First-principles data

aqueous cleavage of the Si-Si bond of SiH2(OH)-SiH2CH3 (a cluster model of carbon-doped silicon) by F⁻, 3 further explicit waters, etchant at 1 mol/L, associative path by ωB97M-V/C-PCM//B3LYP-D4 (remark: this method missed its lab check) -> free energy of activation ΔG_act (25 °C, max. rise from reactants or any prior minimum) 73.3 kJ/mol, common logarithm of the transition-state theory (TST) rate per bond per second in 1 molar etchant at 25 °C 0.0
acid-mediated (H₃O⁺) hydrolytic rupture of the Ge–O bond in the oxidized-SiGe model compound Ge(OH)₃-OSiH₃ in water, 3 further explicit waters, etchant at 1 mol/L, associative path by ωB97M-V/C-PCM//B3LYP-D4 (remark: this method missed its lab check; probably too high, as the hydronium must stay beside the bond) -> free energy of activation ΔG_act (25 °C, max. rise from reactants or any prior minimum) 60.5 kJ/mol, common logarithm of the transition-state theory (TST) rate per bond per second in 1 molar etchant at 25 °C 2.2
Hf–O bond cleavage in Hf(OH)₃-OHf(OH)₃ (a cluster model of HfO₂) by Cl⁻ in aqueous solution, 3 further explicit waters, etchant at 1 mol/L, a path on which the metal first binds the new group by ωB97M-V/SMD//B3LYP-D4 (remark: this method missed its lab check; the metal has fewer neighbors than in many solids, so may react far more easily than its film; the metal may hold too few waters; ωB97M-V's barriers on metals are below measured ones; forms with a further bridge, which can be much lower, were left out) -> free energy of activation ΔG_act (25 °C, max. rise from reactants or any prior minimum) 64.1 kJ/mol, common logarithm of the transition-state theory (TST) rate per bond per second in 1 molar etchant at 25 °C 1.6
HF-mediated Ge–Si bond scission in the SiGe model cluster Ge(SiH₃)₃-SiH₃ in water, 3 further explicit waters, etchant at 1 mol/L, direct path with no adduct by ωB97M-V/C-PCM//B3LYP-D4 (remark: this method missed its lab check; ωB97M-V's barriers for Ge and SiGe are far above those from measured etch rates) -> free energy of activation ΔG_act (25 °C, max. rise from reactants or any prior minimum) 216.8 kJ/mol, common logarithm of the transition-state theory (TST) rate per bond per second in 1 molar etchant at 25 °C -25.2